Calculated properties

[r2SCAN with HSE06's shift] Si0.425B0.315N0.26:H glass (27 at.% H, 2.124 g/cm3) (remark: a learned potential made the glass; this method failed a lab check: refractive index): n(633 nm) = 2.817
[r2SCAN with HSE06's shift] tantalum silicon niobium oxide glass (Ta0.52Si0.33Nb0.15O2.335) (remark: a learned potential made the glass): theoretical Tauc band gap = 4.63 eV, n(633 nm) = 1.906
[r2SCAN with HSE06's shift] Se-As-Ag glass (22 at.% As and 10 at.% Ag, balance Se) (remark: a learned potential made the glass): n(1550 nm) = 3.146
[r²SCAN] As-Se-Sb-Si glass (30 at.% Se, 17 at.% Sb and 9 at.% Si, balance As) (remark: a learned potential made the glass): zero-frequency dielectric constant = 16.2